* Ni3Sn2Sb2 in Cm: DFT-r2SCAN DOS near EF (about ±0.4 eV) 0.393 states/eV per atom
* Hf₂CN in P6̄m2, no. 187: DFT-r2SCAN DOS near EF (about ±0.4 eV) 0.223 states/eV per atom
* Nb3Sb in Pm-3n: DFT-PBEsol DOS near EF (about ±0.4 eV) 0.611 states/eV per atom
* SnSiGe2 in P3m1: DFT-PBE DOS near EF (about ±0.4 eV) 0.082 states/eV per atom
* HfTiNb₂C₂N₂ in P3m1, no. 156, 1 + 1 superlattice: DFT-PBEsol DOS near EF (about ±0.4 eV) 0.270 states/eV per atom
* Ni4PtGeSi2 in Pmm2, 1 + 1 superlattice: DFT-PBEsol (remark: doubtful: the average over energy may be far from the value at the Fermi level itself, and can even change the other way) DOS near EF (about ±0.4 eV) 0.603 states/eV per atom
* Pt₂GeSi in Pmc2₁, no. 26: DFT-r2SCAN DOS near EF (about ±0.4 eV) 0.244 states/eV per atom